crystal  symmetry  functional  theoretical energy band gap [eV]
NaPbLaSn(P<sub>2</sub>S<sub>6</sub>)<sub>2</sub>  P1  r2SCAN meta-GGA  2.56